DFT results

MoCrSe6 (space group Fm-3m); PET-OMat-S (machine-learned potential) (remark: without LO-TO splitting); highest-frequency Γ mode without LO–TO splitting 245 1/cm
CaCdAsBr (space group Pmm2), at 1 GPa; PBE (remark: doubtful); hole effective mass (harmonic mean over directions) 1.864 mₑ
In₂Al₂SbPAs₂ (space group No. 1), P1 order with 56% unlike pairs; r2SCAN; enthalpy of formation -0.42 eV/atom
CdZn3Se2Te2 (space group Pm), at 0.5 GPa; r2SCAN+D4; average electron effective mass 0.11 mₑ
β-Sn₃N₄ (space group No. 176); PBE+D3(BJ); average volume per atom 17.2 Å³/atom
indium copper oxide (InCu₇O₄) (space group No. 12), +2.25% biaxial strain in the (001) plane, other dimensions held; r2SCAN; ⟨d_NN⟩ 1.914 Å; shortest O–neighbor distance in the first coordination shell 1.835 Å; longest O–neighbour distance in the first coordination sphere 1.885 Å
ordered WS₁.₅Se₀.₅, 2D sheet, -0.5% uniaxial strain in its plane, at right angles to a shortest lattice vector; GFN1-xTB (tight binding); energy relative to the unstrained structure 0.264 meV/atom; uniaxial membrane stress (negative in compression) -0.567 N/m
cubic perovskite PbSnO3 (space group Pm-3m); WC (remark: doubtful); hole effective mass (harmonic mean over directions) 1.408 mₑ
Co₂CuNi intermetallic (space group No. 65); PBEsol; enthalpy of formation 0.11 eV/atom
Zr2CN (space group Pmmn); LDA; enthalpy of formation -1.75 eV/atom
silver indium scandium fluoride (Ag₂InScF₆) (space group No. 225); r2SCAN (remark: doubtful: it includes the strain energy of another functional's geometry); enthalpy of formation -2.38 eV/atom
potassium lanthanum hafnium oxide (KLaHf₂O₆) (space group No. 25); MACE-MPA-0 (machine-learned potential); Voigt–Reuss–Hill shear modulus 78.36 GPa; Young's modulus (Voigt–Reuss–Hill average) 199.1 GPa; Poisson's ratio (Voigt–Reuss–Hill average) 0.270; longitudinal sound speed in the polycrystalline material 5.793 km s⁻¹; shear sound speed (polycrystalline) 3.250 km s⁻¹; Debye temperature derived from elastic moduli 445.5 K
lead zinc selenide (PbZnSe₂) (space group No. 187); SevenNet-l3i5 (machine-learned potential) (remark: doubtful: it includes the strain energy of another functional's geometry); enthalpy of formation -0.43 eV/atom
SnSiGe2 (space group P3m1), P3m1 order with 100% unlike pairs; GFN1-xTB (tight binding); average volume per atom 25.3 Å³/atom
Ag₇Cd intermetallic (space group No. 65), -1% biaxial strain in the (010) plane; PBEsol; lattice parameter a 5.689 Å; lattice parameter b 8.306 Å; c-axis lattice parameter 5.708 Å; density ρ 10.68 g/cc; ⟨d_NN⟩ 2.838 Å; shortest Ag–neighbor distance in the first coordination shell 2.831 Å
CaZn₅ intermetallic (space group No. 191); PBEsol; average volume per atom 16.8 Å³/atom
Mo₂Ni intermetallic (space group No. 225); PBE; electronic density of states near the Fermi level (within about 0.2 eV) 1.324 states/eV per atom
FeNi₆Al intermetallic (space group No. 123); PBE; lattice parameter a 5.021 Å; c-axis lattice parameter 3.560 Å; density ρ 8.047 g/cc; ⟨d_NN⟩ 2.496 Å
cadmium sulfide (CdS₂) (space group No. 205), on the lattice of ZnS2; PBE; bulk elastic modulus 138 GPa
Ag₂Cu₃NiSn₂ intermetallic (space group No. 6), -3% biaxial strain in the (100) plane; PET-OMat-S (machine-learned potential); energy relative to the unstrained structure 8.373 meV/atom; direction-averaged in-plane stress σ_ip (positive for tension) -2.836 GPa
W₂Mo₂S₅Se₃, 2D sheet; revPBE (remark: doubtful); E_vac − E_CBM 3.66 eV
Ag₂In₂AsF (space group No. 99), at 10 GPa; PBE; electronic density of states near the Fermi level (within about 0.2 eV) 0.265 states/eV per atom
W₂Ge₃C₅ (space group No. 119); PET-MAD-S 1.6 (machine-learned potential); Voigt–Reuss–Hill shear modulus 57.83 GPa; Young's modulus (Voigt–Reuss–Hill average) 157.7 GPa; C11 310.2 GPa; C12 77.13 GPa; C13 168.7 GPa; C33 313.8 GPa
Bi₂Mn₂O₃Se₂ (space group No. 139); PBE (remark: not the ground state); electronic density of states near the Fermi level (within about 0.2 eV) 0.333 states/eV per atom; spin polarisation near the Fermi level -3.06 %; maximum spin magnetic moment on a single atom 3.476 μB